Compound	Case	Method	Remark	Barrier for the back reaction of the adsorbed products [eV]
α-cristobalite SiO2(101) with 4.9 single Si-OH groups per nm²	reaction O-SiH(NMe2)2* + H2O → O-SiH(NMe2)(OH)* + HNMe2 (co-reactant's ligand exchange; following O-H* + SiH(NMe2)3 → O-SiH(NMe2)2* + HNMe2; the grafted Si is bonded to one O of the surface), 1.63 nm² supercell	RPBE//r2SCAN+rVV10	r2SCAN+rVV10 missed its lab check on barriers; a higher saddle may lie on the way; other bonds change too; the by-product is still bonded	0.55